* GeSi6 (I41/amd): r²SCAN lattice constant a 3.873 Å, lattice constant c 38.24 Å
* Zr4RuRh (P4/mmm), neutral Zr-on-Rh antisite, 24-atom cell: AM05 density of states within about 0.4 eV of the Fermi level 1.029 states/eV per atom
* Y8PtP3Te4 (R-3m): PET-OMAD-S (machine-learned potential) elastic constant C44 56.70 GPa, Poisson's ratio (Hill average) 0.264
* La6RhTe2 (P-62m), Br on the Te site, 25% Br doping: r²SCAN density of states within about 0.4 eV of the Fermi level 0.963 states/eV per atom
* In15RuSb16 (I-43m): HSE06 largest spin moment on one atom 0.029 μB
* AuCu2Zn(100) surface (I-4m2), 5.6 Å thick film: PBEsol density of states within about 0.2 eV of the Fermi level 0.328 states/eV per atom
* In2GaAl2As5 (C2/m): PET-MAD-S 1.6 (machine-learned potential) (remark: doubtful: the cell and its end members may not have kept one structure) energy of mixing from In3Al2As5 and Ga3Al2As5 in the C2/m structure 6.874 meV/atom
* CrFe5Ni6(100) surface (C2/m), 18.2 Å thick film: PET-OMat-S (machine-learned potential) surface energy 2.2 J/m²
* Ba3ZrRu2O9 (P63/mmc), Cr on the Ru site, 1-in-4 replacement: PBEsol density of states within about 0.4 eV of the Fermi level 0.340 states/eV per atom, spin polarisation near the Fermi level -30.49 %, net spin moment of the cell 0.139 μB, largest spin moment on one atom 1.697 μB
* YLuO3 (R3c): WC (remark: doubtful) hole mass (harmonic mean over directions) 2.140 m_e
* HfZr2Ga2 (P4/mbm), (101) surface, 11.5 Å film: MS-PBEl work function 3.6 eV
* MnGeO3 (C2/c), (001) surface, 5.2 Å film: HISS (remark: not the ground state) electron affinity 3.0 eV
* ScNb2B4 (Immm), (010) surface, 8.4 Å film: HISS (remark: doubtful: it includes the strain energy of another functional's geometry) surface energy 4.3 J/m²
* Mg7In (C2/m), neutral In antisite on the Mg site (next to 12 Mg), 32-site supercell, μ_In at the In-rich limit: mBEEF (remark: doubtful: it includes the strain energy of another functional's geometry) formation energy -0.6 eV
* MoReS3Se (P2/m): PBEsol+DMFT largest lasting moment of a d shell in the paramagnet 0.118 μB, largest instantaneous moment of a d shell 1.736 μB, mass enhancement of the quasiparticles 1.035
* Heusler TiCo2Sn(110) surface (Fm-3m), 4.2 Å thick film: PBEsol mean distance to the nearest neighbour 2.349 Å, distance between the film's outermost nuclei 2.661 Å, shortest distance between two atoms 2.268 Å
* InB4Sb5(100) surface (Imm2), 7.5 Å thick film: HSE06 computed band gap 1.0 eV
* Zr2Sn (I4/mmm), neutral Zr self-interstitial, 27-site supercell, μ_Sn at the Sn-rich limit: PET-MAD-S 1.6 (machine-learned potential) formation energy 5.3 eV
* Na5H4F (R-3m), neutral H self-interstitial, 30-atom simulation cell, with respect to the elemental phases: LDA (remark: doubtful: it includes the strain energy of another functional's geometry) formation energy 1.6 eV
* Co4PdNi (P3m1): r²SCAN density of states within about 0.2 eV of the Fermi level 0.683 states/eV per atom, spin polarisation near the Fermi level -59.63 %, shear modulus (Hill average) 87.54 GPa, Young's modulus (Hill average) 230.3 GPa, elastic constant C11 353.9 GPa, elastic constant C12 165.6 GPa
* clinopyroxene NaFeGe2O6: r²SCAN (remark: not the ground state) formation energy -1.8 eV per atom
* CoIn2(101) surface (I4/mcm), 4.2 Å thick film: PBEsol ionization potential 4.2 eV
* Al4P2BiAs (I-4): B3PW91 volume 24 Å³ per atom
* KLaGeSe4 (P21), Cl on the Se site (site 4 of 4), 1-in-16 replacement: LDA (remark: doubtful: it includes the strain energy of another functional's geometry) substitution energy -0.3 eV